First-principles data

With GGA-PBE, we obtain for the (001) NiCu2Zn surface [P4/mmm] (NSP calculation) a γ_surf of 1.54 J m⁻².
With r²SCAN, we obtain for the (100) ScCuSn surface [F-43m] a CH4 adsorption energy ΔE_ads in the molecular state from r2SCAN of -0.12 eV.